1. single-layer PtTe2 contacted by VSe2: r2SCAN+rVV10 unrelaxed separation energy per unit area 0.317 J/m2, equilibrium interlayer distance d_eq 3.35 angstrom, contact work function 5.22 eV, VL shift on addition of the two-dimensional layer -0.503 eV